crystal & symmetry & case & functional & remark & theoretical width of the largest electronic gap close to E$_{F}$ [eV] & theoretical gap between the highest occupied and lowest unoccupied levels [eV] \\
\hline
Ga$_{3}$In$_{2}$As$_{4}$Sb & I$\bar{4}$m2 & neutral lithium in an interstitial position, 30-atom cell & HSE06 & - & 0.514 & 0.000 \\
BeCd3S4 & I-42m & Hg substituting for Cd (site 2 of 2), 1 in 12 & DSH & - & 3.050 & 3.050 \\
W2VReS8 & Pmm2 & - & HSE06+D3(BJ) & - & 0.991 & 0.991 \\
ZrV$_{2}$MnO$_{6}$ & R3 & cadmium at the vanadium position (site 1 of 2), 1 in 8 & r²SCAN & - & 0.353 & 0.000 \\
Al$_{2}$MgSe$_{4}$ & I$\bar{4}$ & - & HSE06 & - & 3.745 & 3.745 \\
AuSr$_{4}$N$_{2}$I & R$\bar{3}$m & neutral gold vacancy, 32-atom cell & PBEsol & doubtful: the moment doesn't fit the electron count, so bands are partly filled on this k-mesh & 0.706 & 0.000 \\
AlGaS$_{3}$ & Pnma & - & PBEsol & - & 2.703 & 2.703 \\
PtSn$_{4}$S$_{10}$ & P$\bar{3}$m1 & - & M08-HX & - & 3.963 & 3.963 \\